Simulation summary

aqueous [MoO3(C6H5O3)(OH)]²⁻, distorted octahedral, singlet, ligand bound by 1 carbonyl O and 1 phenolic O; ligand, in any protonation state: maltolate by ωB97M-V/SMD//B3LYP-D4 with no outer waters -> Wiberg bond order from Mo to the ligand's phenolic O 0.30, Wiberg bond order between Mo and the ligand's carbonyl O 0.18, minimum Mo=O Wiberg bond order 1.40, max WBI(Mo–O_oxo) 1.47, Mo-OH bond order (Wiberg) 0.46